Calculated properties

Hg3Tl (space group Pm-3m, cubic)
functional: r²SCAN
remark: doubtful
density: 12.15 g cm⁻³

Nb3AsP2 (space group Cm, monoclinic), ordering with Cm symmetry, 50% of pairs unlike
functional: LAK
remark: doubtful: it includes the strain energy of another functional's geometry
ΔHf: -0.91 eV per atom